1. monoclinic HfO2 (space group P21/c), interstitial H next to interstitial N, net spin 0 μB at charge +2 and 1 μB at charge +1, in a metastable form at charge +2: r2SCAN + one-dimensional multiphonon theory with HSE06 coupling (remark: a lower electronic state was found; one charge is never the lowest (negative U); one vibration describes it poorly; from an extrapolated curve; other routes probably dominate; such values missed their lab check badly, and real capture can be far faster) direct multiphonon capture cross-section at 300 K (electron capture at charge +2) 1.6e-15 cm²